HAl5O8 [P6_3mc, hexagonal] by PBE+D3(BJ) → theoretical largest energy gap near the Fermi level 5.086 eV, theoretical energy gap between occupied and unoccupied states 5.086 eV
A15 trimolybdenum silicide by r2SCAN → density of electronic states g(E) within roughly 0.4 eV on either side of the Fermi level 0.468 states/eV per atom
WTiHf2Si8 [C222, orthorhombic], neutral missing Si atom (v(Si)) (next to 2 Hf, 9 Si, 2 Ti and 1 W), 24-atom supercell, elemental reference states by PBE → energy of formation 1.5 eV
AlInP2 [R3m, rhombohedral], (11-20) surface plane, 9.9 Å thick film by revPBE+D3(BJ) → valence band maximum below the vacuum level 5.3 eV
SnSi3Ge4 [Cm, monoclinic], neutral missing Sn atom (v(Sn)), 32-atom supercell by WC → theoretical energy gap between occupied and unoccupied states 0.000 eV
Cu2AlGaSe4 [I-4], neutral Cu-on-Al antisite, 40-atom cell, from the pure elements by PBE+D3 (remark: doubtful: it includes the strain energy of another functional's geometry) → energy of formation 2.4 eV
Bi3Pt2Sb [R-3, rhombohedral] by optB88-vdW → density of electronic states g(E) within roughly 0.4 eV on either side of the Fermi level 0.329 states/eV per atom
rhodium silicide [P2_1/c, monoclinic], (001) surface plane, 10.2 Å thick film by PBE → theoretical electronic band gap 0.0 eV
Pt2GeSi [P2_1/m, monoclinic], (010) surface plane, 5.5 Å thick film by PBEsol → density of electronic states g(E) within roughly 0.2 eV on either side of the Fermi level 0.465 states/eV per atom
BiSbSe3 [R3m, rhombohedral] by PET-OMat-S+D3(BJ) (machine-learned potential) → atomic volume 27 Å3/atom
Ge2Si3 [P-1, triclinic], neutral missing Si atom (v(Si)) (site 3 of 3), germanium-rich, 30 atoms/cell by RPBE (remark: doubtful: it includes the strain energy of another functional's geometry) → energy of formation 2.6 eV
GaInCu2O4 [P-3m1, trigonal], Cl substitutional on O (Cl(O)) (next to 1 Cu), 25% Cl doping by PBE+U → theoretical energy gap between occupied and unoccupied states 0.000 eV
Al2GaIn2P5 [R3m, rhombohedral], (11-20) surface plane, 4.0 Å thick film by HSE06+D3(BJ) → valence band maximum below the vacuum level 6.2 eV
Ti4GeSi7 [C2, monoclinic], neutral Ge antisite on the Ti site (Ge(Ti)) (site 1 of 3), 24-atom supercell, elemental reference states by PBE (remark: doubtful: it includes the strain energy of another functional's geometry) → energy of formation 4.5 eV
Si2CGe [P3m1, trigonal], (11-20) surface plane, 6.8 Å thick film by PBE (remark: doubtful: it includes the strain energy of another functional's geometry) → specific surface energy 0.3 J/m²
TaNbSSe3 [P3m1], Sb substituting for Ta, 1 in 4 by vdW-DF-cx (remark: doubtful: it includes the strain energy of another functional's geometry) → substitution energy E_sub 3.6 eV